First-principles data

[the study of a defect (r2SCAN, against HSE06's band edges, with one trapped carrier's self-interaction removed)] CaZnSi₃O₈ (P-1, no. 2), interstitial Li: E_f(defect) at E_F = (E_V + E_C)/2 for the most favorable chemical potentials = 0.24 eV, formation energy of the interstitial with the Fermi level at midgap, referenced to the pure element = -1.81 eV